DFT results

O incorporated on the P sublattice paired with Si incorporated on the Ga sublattice in cubic gallium phosphide (charge 0, Cs symmetry, local vibrational mode: the 5th highest of 6, in a phonon gap) was studied in r2SCAN, where its kinetic energy fraction of the mode localized on the larger contributor of the 2 P neighbors at 2.27 Å from the defect Si equals 0.16, its fractional contribution of the defect's oxygen atom to the kinetic energy of the mode equals 0.15, its fraction of the mode's kinetic energy on a P atom 2.27 Å from the defect's Si atom (smaller fraction of 2 such atoms) equals 0.15, its fractional contribution of the defect's silicon atom to the kinetic energy of the mode equals 0.13, its fraction of the mode's kinetic energy on a nearby Ga atom (larger contribution of 2 such atoms) equals 0.08 and its fraction of the mode's kinetic energy on a nearby Ga atom (smaller contribution of 2 such atoms) equals 0.07.
A substitutional N impurity paired with a substitutional Si impurity in cubic carbon (Fd$\bar{3}$m, No. 227) (charge -1, Cs symmetry, local vibrational mode: the 2nd highest of 2) was studied in r2SCAN, where its fractional contribution of the defect's nitrogen atom to the kinetic energy of the mode equals 0.37, its kinetic energy fraction of the mode localized on the larger contributor of the 2 C neighbors at 1.38 Å from the defect N equals 0.16, its fraction of the mode's kinetic energy on a C atom 1.38 Å from the defect's N atom (smaller fraction of 2 such atoms) equals 0.12, its fractional contribution of the defect's silicon atom to the kinetic energy of the mode equals 0.05 and its angular deviation from ⟨100⟩ of the motion of the nitrogen atom in the defect equals 20 degrees.
Si on the C site paired with Si on the C site in 4H-silicon carbide (P6$_3$mc, No. 186) (4H polytype, charge 0, Cs symmetry, local vibrational mode: the 5th highest of 5, in a phonon gap) was studied in r2SCAN, where its fraction of the mode's kinetic energy on a nearby Si atom (larger contribution of 2 such atoms) equals 0.24, its fraction of the mode's kinetic energy on a nearby Si atom (smaller contribution of 2 such atoms) equals 0.16, its E$_{kin}$(atom)/E$_{kin}$(mode) for one Si at 2.15 Å from the defect Si equals 0.15, its fractional contribution of the defect's silicon atom to the kinetic energy of the mode equals 0.15, its kinetic-energy fraction of the mode carried by the higher-contributing of 2 Si atoms 2.14 Å from the defect's Si equals 0.07 and its fractional contribution to the mode kinetic energy from the lesser contributor of 2 silicon atoms 2.14 Å from the defect's silicon equals 0.06.
Ca on Ga's site next to interstitial F in wurtzite GaN (P63mc) (charge -2, Cs symmetry, local vibrational mode: the highest of 8 found about its light atoms, mostly of atoms other than the defect's F) was studied in r2SCAN (remark: further local modes may be missing), where its fractional contribution to the kinetic energy of the mode from one nitrogen atom located 2.40 Å from the defect fluorine equals 0.56, its fractional contribution to the mode's kinetic energy from the larger contributor of 2 nitrogen atoms 2.33 Å from the defect's fluorine equals 0.15, its mode kinetic energy fraction on N at 2.33 Å from the defect F atom (lower value of 2 such neighbors) equals 0.15 and its fractional contribution of the defect's fluorine atom to the kinetic energy of the mode equals 0.03.
Al incorporated on the Ge sublattice paired with a H interstitial defect in α-quartz germanium dioxide (P3$_1$21, No. 152) (charge 0, C1 symmetry, local vibrational mode: the 5th highest of 6, in a phonon gap) was studied in r2SCAN (remark: may lie within the host's longitudinal optical band), where its fractional contribution of the defect's aluminum atom to the kinetic energy of the mode equals 0.35, its fractional contribution to the mode's kinetic energy from the larger contributor of 2 oxygen atoms 1.72 Å from the defect's aluminum equals 0.13, its mode kinetic energy fraction on O at 1.72 Å from the defect Al atom (lower value of 2 such neighbors) equals 0.12, its fraction of the mode's kinetic energy on a nearby Ge atom (larger contribution of 2 such atoms) equals 0.10, its fraction of the mode's kinetic energy on a nearby Ge atom (smaller contribution of 2 such atoms) equals 0.08 and its fractional contribution to the kinetic energy of the mode from one oxygen atom located 1.73 Å from the defect aluminum equals 0.06.
Ag on Zn's site next to interstitial Li in wurtzite ZnO (P63mc) (charge 0, Cs symmetry, local vibrational mode: the 5th highest of 6, mostly of atoms other than the defect's Li, in a phonon gap) was studied in r2SCAN, where its fractional contribution to the kinetic energy of the mode from one oxygen atom located 1.83 Å from the defect lithium equals 0.50, its fractional contribution to the kinetic energy of the mode from one oxygen atom located 1.82 Å from the defect lithium equals 0.11, its kinetic energy fraction of the mode localized on a Zn neighbor at 2.42 Å from the defect Li equals 0.08, its kinetic energy fraction of the mode localized on the larger contributor of the 2 Zn neighbors at 2.49 Å from the defect Li equals 0.07, its fraction of the mode's kinetic energy on a nearby O atom (larger contribution of 2 such atoms) equals 0.05 and its fraction of the mode's kinetic energy on a nearby O atom (smaller contribution of 2 such atoms) equals 0.03.
Ca incorporated on the Y sublattice paired with Si incorporated on the Y sublattice in C-type yttrium oxide (charge 0, C1 symmetry, local vibrational mode: the 4th highest of 4, mainly a stretch of O-Si) was studied in r2SCAN, where its fractional contribution to the mode's kinetic energy from the largest contributor of 3 oxygen atoms 1.69 Å from the defect's silicon equals 0.44, its fractional contribution to the kinetic energy of the mode from one oxygen atom located 1.67 Å from the defect silicon equals 0.20, its fractional contribution to the mode's kinetic energy from the 2nd largest contributor of 3 oxygen atoms 1.69 Å from the defect's silicon equals 0.13, its fractional contribution of the defect's silicon atom to the kinetic energy of the mode equals 0.10 and its kinetic energy distribution (KED) fraction for the 3rd most contributing of 3 O atoms located 1.69 Å from the defect Si equals 0.10.
Within r2SCAN, O incorporated on the As sublattice paired with O incorporated on the As sublattice in cubic aluminum arsenide (charge +2, C2v symmetry, local vibrational mode: the 3rd highest of 10 found about its light atoms, shared by the defect's O and O) (remark: further local modes may be missing) is found to have a fraction of the mode's kinetic energy on the other of the two defect O atoms of 0.35, a KE(O)/KE(mode) for one of the defect's two O atoms of 0.35, a fractional contribution to the kinetic energy of the mode from one aluminum atom located 1.90 Å from the defect oxygen of 0.10, a fractional contribution to the mode's kinetic energy from the largest contributor of 3 aluminum atoms 1.94 Å from the defect's oxygen of 0.04, a fractional contribution to the mode's kinetic energy from the 2nd largest contributor of 3 aluminum atoms 1.94 Å from the defect's oxygen of 0.04 and a kinetic energy distribution (KED) fraction for the 3rd most contributing of 3 Al atoms located 1.94 Å from the defect O of 0.02.
Within r2SCAN, Cl incorporated on the S sublattice paired with N incorporated on the S sublattice in 2H-molybdenum disulfide (2H polytype, at the measured lattice, charge -1, Cs symmetry, local vibrational mode: the 3rd highest of 4) is found to have a fractional contribution of the defect's nitrogen atom to the kinetic energy of the mode of 0.85, a kinetic energy fraction of the mode localized on the larger contributor of the 2 Mo neighbors at 2.00 Å from the defect N of 0.04, a fraction of the mode's kinetic energy on a Mo atom 2.00 Å from the defect's N atom (smaller fraction of 2 such atoms) of 0.04, a kinetic energy fraction of the mode localized on a Mo neighbor at 1.96 Å from the defect N of 0.03, a fraction of the mode's kinetic energy on a nearby Cl atom of 0.03 and an inclination to the c axis of the motion of the nitrogen atom in the defect of 6 degrees.
Within r2SCAN, Al incorporated on the Si sublattice paired with Zr incorporated on the Si sublattice in α-quartz silica (P3$_2$21, No. 154) (charge 0, C1 symmetry, local vibrational mode: the only one, mostly of atoms other than the defect's Al, in a phonon gap) is found to have a fractional contribution to the kinetic energy of the mode from one oxygen atom located 1.75 Å from the defect aluminum of 0.62, a fraction of the mode's kinetic energy on a nearby Si atom of 0.20 and a fractional contribution of the defect's aluminum atom to the kinetic energy of the mode of 0.06.
Within r2SCAN, C incorporated on the As sublattice paired with a H interstitial defect in cubic boron arsenide (F$\bar{4}$3m, No. 216) (charge 0, C3v symmetry, local vibrational mode: the 6th highest of 9, mostly of atoms other than the defect's H and C, in a phonon gap) is found to have a kinetic energy fraction of the mode localised on the largest contributor of the 3 B neighbours at 1.70 Å from the defect C of 0.29, a 2nd largest fractional contribution to the mode kinetic energy among the 3 B neighbours 1.70 Å away from the C of the defect of 0.29 and a squared amplitude of the normalised mass-weighted eigenvector on a B atom 1.70 Å from the defect C, 3rd largest of 3 such values of 0.29.
Within r2SCAN, O incorporated on the As sublattice paired with O incorporated on the As sublattice in zinc-blende gallium arsenide (F$\bar{4}$3m, No. 216) (charge +2, C2v symmetry, local vibrational mode: the 2nd highest of 6, shared by the defect's O and O) is found to have a KE(O)/KE(mode) for one of the defect's two O atoms of 0.46, a fraction of the mode's kinetic energy on the other of the two defect O atoms of 0.45, a kinetic energy fraction of the mode localized on a Ga neighbor at 1.99 Å from the defect O of 0.04 and an angle between ⟨110⟩ and the displacement of one of the two O atoms in the defect of 7 degrees.
Within r2SCAN, C incorporated on the S sublattice paired with a W vacancy in tungstenite (tungsten disulfide) (P6$_3$/mmc, No. 194) (2H polytype, at the measured lattice, charge 0, C1 symmetry, local vibrational mode: the 6th highest of 6, mostly of atoms other than the defect's C, in a phonon gap) is found to have a fractional contribution to the kinetic energy of the mode from one sulfur atom located 1.79 Å from the defect carbon of 0.36, a fractional contribution to the kinetic energy of the mode from one sulfur atom located 1.81 Å from the defect carbon of 0.27, a fraction of the mode's kinetic energy on a nearby W atom of 0.09, a fractional contribution of the defect's carbon atom to the kinetic energy of the mode of 0.09, a fractional contribution to the kinetic energy of the mode from one sulfur atom located 1.80 Å from the defect carbon of 0.04 and a kinetic energy fraction of the mode localized on a W neighbor at 2.21 Å from the defect C of 0.04.
Mo incorporated on the In sublattice paired with N incorporated on the O sublattice in cubic indium oxide (charge +1, C1 symmetry, local vibrational mode: the 2nd highest of 2, in a phonon gap) was studied in r2SCAN (remark: may lie within the host's longitudinal optical band), where its fractional contribution of the defect's nitrogen atom to the kinetic energy of the mode equals 0.14, its kinetic energy fraction of the mode localized on a Mo neighbor at 1.78 Å from the defect N equals 0.14, its fraction of the mode's kinetic energy on a nearby O atom equals 0.09 and its fractional contribution to the kinetic energy of the mode from one indium atom located 2.44 Å from the defect nitrogen equals 0.03.
Within r2SCAN, C incorporated on the Al sublattice paired with Ga incorporated on the Al sublattice in alpha-alumina (charge +2, C1 symmetry, local vibrational mode: the 3rd highest of 3, mostly of atoms other than the defect's C) is found to have a fractional contribution to the mode's kinetic energy from the larger contributor of 2 oxygen atoms 1.30 Å from the defect's carbon of 0.34, a mode kinetic energy fraction on O at 1.30 Å from the defect C atom (lower value of 2 such neighbors) of 0.34 and a fractional contribution to the kinetic energy of the mode from one oxygen atom located 1.29 Å from the defect carbon of 0.32.
N incorporated on the Te sublattice paired with a Te vacancy in zinc-blende ZnTe (charge +1, Cs symmetry, local vibrational mode: the 5th highest of 6 found about its light atoms, mostly of atoms other than the defect's N, in a phonon gap) was studied in r2SCAN (remark: the structure may be metastable in r2SCAN; further local modes may be missing), where its kinetic energy fraction of the mode localized on a Zn neighbor at 1.93 Å from the defect N equals 0.20, its fraction of the mode's kinetic energy on a nearby Zn atom (larger contribution of 2 such atoms) equals 0.07, its fraction of the mode's kinetic energy on a nearby Zn atom (smaller contribution of 2 such atoms) equals 0.07, its kinetic energy fraction of the mode localized on a Zn neighbor at 2.01 Å from the defect N equals 0.06, its kinetic energy fraction of the mode localized on the larger contributor of the 2 Zn neighbors at 1.99 Å from the defect N equals 0.06 and its fraction of the mode's kinetic energy on a Zn atom 1.99 Å from the defect's N atom (smaller fraction of 2 such atoms) equals 0.04.